Computed values

Compound & System & Functional & Remark & Result \\
\hline
BMe3 adsorbed on bare C54-TiSi2(001) & non-dissociative adsorption, θ = 0.64 nm⁻² & rev-vdW-DF2 & not checked against measurements; the thin slab distorts; the surface is metastable, as it has a lower form; a bond of the surface opens & adsorption energy (negative if bound) -0.98 eV \\
MoOI_ads on molybdenum (321) & - & rev-vdW-DF2 & this method missed its lab check & adsorption energy (negative if bound) -7.55 eV; formation energy (against Mo(s), HI(g), H2O(g) and H2(g)) -4.11 eV \\
SiH3N(C(CH3)(NCH3))(CH3)/Ru(10-15) & - & r2SCAN+rVV10//rev-vdW-DF2 & the same calculation in rev-vdW-DF2 missed its lab check & adsorption energy (negative if bound) -5.27 eV; formation energy (against CH4(g), NH3(g), SiH4(g) and H2(g)) -0.40 eV \\
AlH3 adsorbate on the Al/Co-terminated CoAl(110) facet & - & optB88-vdW//rev-vdW-DF2 & the same calculation in rev-vdW-DF2 missed its lab check & adsorption energy (negative if bound) -3.43 eV; formation energy (against Al(s) and H2(g)) -2.22 eV \\
CF4/Si(100)-(2×1) with NH2 and H on opposite ends of each dimer and every NH2 on the same side of the row & non-dissociative adsorption, θ = 0.85 nm⁻² & RPBE-D3//r2SCAN+rVV10 & not checked against measurements & adsorption energy (negative if bound) -0.10 eV \\
AlF3 adsorbed on Al-terminated Al3Ta(110) & - & RPBE//rev-vdW-DF2 & the same calculation in rev-vdW-DF2 missed its lab check & adsorption energy (negative if bound) -1.81 eV; formation energy (against Al(s), HF(g) and H2(g)) -5.32 eV \\
adsorbed Si5H12 on alpha-cristobalite SiO2(101), 4.9 single SiOH/nm² & non-dissociative adsorption, θ = 0.61 nm⁻² & rev-vdW-DF2//r2SCAN+rVV10 & the same calculation in r2SCAN+rVV10 missed its lab check & adsorption energy (negative if bound) -0.50 eV \\
benzene adsorbed on hydroxylated anatase TiO2(001), with 4.7 terminal OH per nm² & non-dissociative adsorption, θ = 0.78 nm⁻² & RPBE-D3//r2SCAN+rVV10 & not checked against measurements; the real surface's reconstruction is left out & adsorption energy (negative if bound) -0.60 eV \\
MoI4 on (110)-oriented tetragonal MoSi2 with a mixed Mo/Si terminating layer & - & rev-vdW-DF2 & this method missed its lab check & adsorption energy (negative if bound) -6.08 eV; formation energy (against Mo(s), HI(g) and H2(g)) -7.02 eV \\
(di-sec-butylamino)silane adsorbed on hydroxylated α-Al2O3(0001), with 15.3 bridging OH per nm² & coverage 0.73 per nm², intact & HSE06-D3//r2SCAN+rVV10 & not checked against measurements & adsorption energy (negative if bound) -0.90 eV \\
N2O bound to hydroxylated monoclinic ZrO2(-111), areal density of bridging OH 4.5/nm² & non-dissociative adsorption, θ = 0.75 nm⁻² & r2SCAN+rVV10 & not checked against measurements & adsorption energy (negative if bound) -0.48 eV \\
atomic chlorine adsorbate on unpassivated NiO(100) & coverage of 0.73 nm⁻² & RPBE-D3//r2SCAN+rVV10 & not checked against measurements; no Hubbard U & adsorption energy (negative if bound) -2.57 eV; adsorption energy (against half a free Cl2 molecule) -1.27 eV \\
B2H6 adsorbed on amorphous HfO2 with 6.7 OH per nm² & coverage 0.84 per nm², intact & HSE06-D3//r2SCAN+rVV10 & not checked against measurements; one small patch, and a learned potential made the glass & adsorption energy (negative if bound) -0.64 eV \\
SiCl4 on AlN(0001) with 0.75 F per top Al atom & non-dissociative adsorption, θ = 1.00 nm⁻² & RPBE-D3//r2SCAN+rVV10 & not checked against measurements; the slab has an unscreened polarization field; at best metastable, as a reacted form is lower in r2SCAN+rVV10; a bond of the surface opens & adsorption energy (negative if bound) -0.99 eV \\
aniline adsorbed on hydroxylated wurtzite ZnO(10-10), with 3.0 terminal OH, 3.0 bridging OH and 3.0 H2O per nm² & non-dissociative adsorption, θ = 0.75 nm⁻² & RPBE-D3//r2SCAN+rVV10 & not checked against measurements & adsorption energy (negative if bound) -0.79 eV \\
atomic Cl adsorbed on Al-terminated θ-CuAl2(001) precovered with 3.4 CH3CH(CH2)CH3 per nm² & 1.46 nm² cell & rev-vdW-DF2 & this method missed its lab check on clean surfaces; the surface itself rearranges & adsorption energy (negative if bound) -3.89 eV; change in adsorption energy from the clean surface (positive if weaker) 0.01 eV \\
H2O/H/Si0.5Ge0.5(100)-(2×1) with 1 ML H, i.e. one H per surface dimer atom & non-dissociative adsorption, θ = 0.82 nm⁻² & RPBE-D3//r2SCAN+rVV10 & not checked against measurements; one random arrangement of the alloy & adsorption energy (negative if bound) -0.20 eV \\
HF on GaN(10-10) with each top-layer Ga capped by one F and each top-layer N by one H & non-dissociative adsorption, θ = 1.01 nm⁻² & RPBE-D3//r2SCAN+rVV10 & not checked against measurements & adsorption energy (negative if bound) -0.45 eV \\
BH2OC(CH3)(CHC(CH3)(O)) on Ir(211) & - & optB88-vdW//rev-vdW-DF2 & the same calculation in rev-vdW-DF2 missed its lab check; a bond is so stretched that an adsorbate may be little more than its pieces; some starts fell apart, so it may be short-lived & adsorption energy (negative if bound) -2.62 eV; formation energy (against BH3(g), H2O(g), CH4(g) and H2(g)) 0.86 eV \\
Hf(OEt)4 adsorbed on bare TiN(100) & non-dissociative adsorption, θ = 0.56 nm⁻² & r2SCAN+rVV10 & this method missed its lab check; counts from the monomer, though the vapour can be largely dimers & adsorption energy (negative if bound) -4.00 eV \\
single Cl atom bound to the Al/Ni-terminated NiAl(110) slab already bearing 8.5 O adatoms per nm² & surface cell area 0.94 nm² & r2SCAN+rVV10//rev-vdW-DF2 & the same calculation in rev-vdW-DF2 missed its lab check on clean surfaces; the surface itself rearranges; the layer rearranges into a higher form than its reference, and a lower one may exist & adsorption energy (negative if bound) -3.02 eV; change in adsorption energy from the clean surface (positive if weaker) 0.44 eV \\
EtOH adsorbed on Ge(100)-(2×1), with one OH and one H on each dimer, and every OH on the same side of the row & non-dissociative adsorption, θ = 0.78 nm⁻² & r2SCAN+rVV10 & not checked against measurements & adsorption energy (negative if bound) -0.82 eV \\
WF6 on the 0.5 ML threefold-O (2×1) precovered W(110) surface & non-dissociative adsorption, θ = 0.88 nm⁻² & r2SCAN+rVV10 & not checked against measurements & adsorption energy (negative if bound) -0.65 eV \\
NH2 on the bare MgO(100) surface & non-dissociative adsorption, θ = 0.71 nm⁻² & HSE06-D3//r2SCAN+rVV10 & not checked against measurements & adsorption energy (negative if bound) -0.60 eV \\